Simulation summary

Crystal & Symmetry & System & Theory & Remark & Result \\
\hline
hafnium zirconium oxide HfZrO$_{4}$ & Pc & Ti-H pair (Ti$_\text{Hf}$–H$_\text{i}$), polar orthorhombic phase, Hf and Zr in alternate (001) planes, charge -3, spin 1, about C1 symmetry, nucleus: H with 1 Hf at 1.97 Å, 1 Zr at 1.97 Å and 2 O at 2.15 to 2.17 Å, part of the defect, 2.64 Å from the atom with the most spin & r2SCAN on HSE06 geometries & - & isotropic ¹H hyperfine coupling a -1.10 MHz; axial ¹H hyperfine coupling b (A∥ = a + 2b) 3.90 MHz; net spin on the atom (in its Voronoi cell) 0.019 electrons \\
cubic Y2O3 & Ia-3 & Zr on Y's site next to interstitial H, charge -1, spin 1/2, on the Y site with 6 O at a mean 2.28 Å, about C1 symmetry, nucleus: H with 4 Y at 2.28 to 2.35 Å and 5 O at 2.53 to 2.60 Å, part of the defect, 4.43 Å from the atom with the most spin & r2SCAN on HSE06 geometries & - & isotropic ¹H hyperfine coupling a -0.02 MHz; axial ¹H hyperfine coupling b (A∥ = a + 2b) 0.53 MHz; net spin on the atom (in its Voronoi cell) 0.000 electrons \\
rutile TiO$_{2}$ & - & Mg-H pair (Mg$_\text{Ti}$–H$_\text{i}$), charge 0, spin 1/2, about C1 symmetry, nucleus: H with 1 O at 0.98 Å and 1 Ti at 2.37 Å, part of the defect, 3.3 Å from the atom with the most spin & DFT-HSE06 & this charge is never the stable one & isotropic ¹H hyperfine coupling a 0.05 MHz; axial ¹H hyperfine coupling b (A∥ = a + 2b) 1.87 MHz; net spin on the atom (in its Voronoi cell) 0.000 electrons \\
zircon-type HfSiO$_{4}$ & - & Si-H pair (Si$_\text{Hf}$–H$_\text{i}$), charge 0, spin 1/2, about C1 symmetry, nucleus: H with 1 O at 0.98 Å, part of the defect, 2.31 Å from the atom with the most spin & PBEsol on HSE06 geometries & this charge is never the stable one & isotropic ¹H hyperfine coupling a -4.29 MHz; axial ¹H hyperfine coupling b (A∥ = a + 2b) 11.7 MHz; net spin on the atom (in its Voronoi cell) 0.095 electrons \\
ferroelectric orthorhombic HfO$_{2}$ & - & La-H pair (La$_\text{Hf}$–H$_\text{i}$), charge +1, spin 1/2, about C1 symmetry, nucleus: H with 1 O at 0.97 Å, 2 Hf at 2.40 to 2.43 Å and 1 La at 2.87 Å, part of the defect, 3.94 Å from the atom with the most spin & PBEsol on HSE06 geometries & a lower, rearranged state exists; the electron may be partly the host's own & isotropic ¹H hyperfine coupling a -0.26 MHz; axial ¹H hyperfine coupling b (A∥ = a + 2b) 0.76 MHz; net spin on the atom (in its Voronoi cell) 0.000 electrons \\
bixbyite In$_{2}$O$_{3}$ & - & C-H pair (C$_\text{O}$–H$_\text{i}$), charge 0, spin 1/2, about C1 symmetry, nucleus: H with 1 C at 1.10 Å, part of the defect, 1.1 Å from the atom with the most spin & DD-PBE0 on HSE06 geometries & this charge is never the stable one & isotropic ¹H hyperfine coupling a -37.7 MHz; axial ¹H hyperfine coupling b (A∥ = a + 2b) -15.7 MHz; net spin on the atom (in its Voronoi cell) 0.066 electrons \\
α-quartz GeO$_{2}$ & P3$_{1}$21 & vacancy-H pair (V$_\text{Ge}$–H$_\text{i}$), charge 0, spin 1/2, about C1 symmetry, nucleus: H with 1 O at 0.97 Å, part of the defect, 2.2 Å from the atom with the most spin & r2SCAN on HSE06 geometries & - & isotropic ¹H hyperfine coupling a 0.52 MHz; axial ¹H hyperfine coupling b (A∥ = a + 2b) 5.93 MHz; net spin on the atom (in its Voronoi cell) -0.001 electrons \\
theta-Al2O3 & C2/m & vacancy of Al next to interstitial H, charge -1, spin 1/2, on the Al site with 4 O at a mean 1.77 Å, about Cs symmetry, nucleus: H with 1 O at 0.97 Å, part of the defect, 6.23 Å from the atom with the most spin & DFT-HSE06 & - & isotropic ¹H hyperfine coupling a 0.00 MHz; axial ¹H hyperfine coupling b (A∥ = a + 2b) 0.29 MHz; net spin on the atom (in its Voronoi cell) 0.000 electrons \\
magnesium oxide MgO & Fm$\bar{3}$m & Ti-H pair (Ti$_\text{Mg}$–H$_\text{i}$), charge 0, spin 1/2, about Cs symmetry, nucleus: H with 1 Ti at 1.62 Å and 3 Mg at 1.84 to 1.88 Å, part of the defect, 1.62 Å from the atom with the most spin & DD-PBE0 on HSE06 geometries & - & isotropic ¹H hyperfine coupling a -61.5 MHz; axial ¹H hyperfine coupling b (A∥ = a + 2b) 15.1 MHz; net spin on the atom (in its Voronoi cell) 0.006 electrons \\
wurtzite AlN & - & Y-H pair (Y$_\text{Al}$–H$_\text{i}$), charge 0, spin 1/2, about Cs symmetry, nucleus: H with 2 Al at 2.00 Å, 4 N at 2.04 to 2.28 Å and 1 Y at 2.15 Å, part of the defect and with the most spin & DFT-HSE06 & this charge is never the stable one & isotropic ¹H hyperfine coupling a 1083 MHz; axial ¹H hyperfine coupling b (A∥ = a + 2b) 2.33 MHz; net spin on the atom (in its Voronoi cell) 0.531 electrons; net s spin on the atom (in its PAW sphere) 0.284 electrons; net p spin on the atom (in its PAW sphere) 0.002 electrons \\